Within LAK + Boltzmann transport with a constant relaxation time, MoRh₂O₆ (P4₂/mnm) (cell and coordinates from the r²SCAN meta-GGA) (remark: the same calculation in r2SCAN missed its lab check on Hall coefficients for a constant mean free path; it has a gap, or nearly one, in some functional, so may be no metal; the mean Hall coefficient's sign depends on the scattering that is assumed) is found to have an ordinary Hall coefficient R_0 at 295 K in a weak field parallel to a (negative for electron-like carriers) of -62.2 ×10⁻¹⁰ m³/C, an ordinary Hall coefficient R_0 in the low-field limit (T = 295 K, H ∥ c, negative for electrons) of -79.0 ×10⁻¹⁰ m³/C and an ordinary Hall effect (OHE) coefficient averaged over orientations at 295 K (weak field, negative for electrons) of -67.8 ×10⁻¹⁰ m³/C.